## CuAu5Zn6 (space group Immm)
r²SCAN results
imaginary part of the dielectric constant due to interband transitions at 3 eV: 11
imaginary part of the dielectric constant due to interband transitions at 5 eV: 3.7

## hexagonal Ba2In6Ge3 (space group P-62m, No. 189)
r²SCAN results
imaginary part of the dielectric constant due to interband transitions at 3 eV: 18
imaginary part of the dielectric constant due to interband transitions at 5 eV: 3.6

## D03 triiron silicide
r²SCAN results
imaginary part of the dielectric constant due to interband transitions at 3 eV: 13
imaginary part of the dielectric constant due to interband transitions at 5 eV: 5.5

## tetragonal CaIr2Ga2 (space group I4/mmm, No. 139)
r²SCAN results
imaginary part of the dielectric constant due to interband transitions at 3 eV: 12
imaginary part of the dielectric constant due to interband transitions at 5 eV: 6.9

## rhombohedral Ba2Ni5Zn12 (space group R-3m, No. 166)
r²SCAN results
imaginary part of the dielectric constant due to interband transitions at 3 eV: 16
imaginary part of the dielectric constant due to interband transitions at 5 eV: 5.4

## monoclinic AgZnSn (space group C2/m, No. 12)
r²SCAN results
imaginary part of the dielectric constant due to interband transitions at 3 eV: 11
imaginary part of the dielectric constant due to interband transitions at 5 eV: 3.0

## orthorhombic Ti4GaC2 (space group Cmcm, No. 63)
r²SCAN results
imaginary part of the dielectric constant due to interband transitions at 0.5 eV: 40
imaginary part of the dielectric constant due to interband transitions at 0.75 eV: 30
imaginary part of the dielectric constant due to interband transitions at 1 eV: 22
imaginary part of the dielectric constant due to interband transitions at 1.25 eV: 18
imaginary part of the dielectric constant due to interband transitions at 1.5 eV: 18
imaginary part of the dielectric constant due to interband transitions at 2 eV: 17

## tetragonal SmPd2Ge2 (space group I4/mmm, No. 139)
r²SCAN results
imaginary part of the dielectric constant due to interband transitions at 0.5 eV: 39
imaginary part of the dielectric constant due to interband transitions at 0.75 eV: 35
imaginary part of the dielectric constant due to interband transitions at 1 eV: 24
imaginary part of the dielectric constant due to interband transitions at 1.25 eV: 16
imaginary part of the dielectric constant due to interband transitions at 1.5 eV: 12
imaginary part of the dielectric constant due to interband transitions at 2 eV: 8.4

## tetragonal Ba2CaPt4In3 (space group P-4m2, No. 115)
r²SCAN results
imaginary part of the dielectric constant due to interband transitions at 3 eV: 9.3
imaginary part of the dielectric constant due to interband transitions at 5 eV: 5.3

## Sc5HfN6 (space group C2/m)
r²SCAN results
imaginary part of the dielectric constant due to interband transitions at 0.5 eV: 1.1
imaginary part of the dielectric constant due to interband transitions at 0.75 eV: 0.31
imaginary part of the dielectric constant due to interband transitions at 1 eV: 0.14
imaginary part of the dielectric constant due to interband transitions at 1.25 eV: 0.08
imaginary part of the dielectric constant due to interband transitions at 1.5 eV: 0.05
imaginary part of the dielectric constant due to interband transitions at 2 eV: 0.02

## orthorhombic YNiB4 (space group Cmmm, No. 65)
r²SCAN results
imaginary part of the dielectric constant due to interband transitions at 3 eV: 11
imaginary part of the dielectric constant due to interband transitions at 5 eV: 8.1

## YbRu (space group Pm-3m)
r²SCAN results
imaginary part of the dielectric constant due to interband transitions at 3 eV: 8.8
imaginary part of the dielectric constant due to interband transitions at 5 eV: 13

## tetragonal Pt6AlGe (space group I-42m, No. 121)
r²SCAN results
imaginary part of the dielectric constant due to interband transitions at 3 eV: 18
imaginary part of the dielectric constant due to interband transitions at 5 eV: 7.9

## rhombohedral Ti2PtC (space group R-3m, No. 166)
r²SCAN results
imaginary part of the dielectric constant due to interband transitions at 0.5 eV: 56
imaginary part of the dielectric constant due to interband transitions at 0.75 eV: 50
imaginary part of the dielectric constant due to interband transitions at 1 eV: 47
imaginary part of the dielectric constant due to interband transitions at 1.25 eV: 26
imaginary part of the dielectric constant due to interband transitions at 1.5 eV: 19
imaginary part of the dielectric constant due to interband transitions at 2 eV: 11

## rhombohedral Ca3Au2Al7 (space group R-3m, No. 166)
r²SCAN results
imaginary part of the dielectric constant due to interband transitions at 3 eV: 14
imaginary part of the dielectric constant due to interband transitions at 5 eV: 4.7

## tetragonal Sr2MgRh3Zn4 (space group P-4m2, No. 115)
r²SCAN results
imaginary part of the dielectric constant due to interband transitions at 3 eV: 11
imaginary part of the dielectric constant due to interband transitions at 5 eV: 3.0